First-principles data

When chalcopyrite copper thiogallate (started as Cc) is calculated with r2SCAN meta-GGA, the relative energy E_rel (reference: I-42d structure) is 0.000 meV atom⁻¹.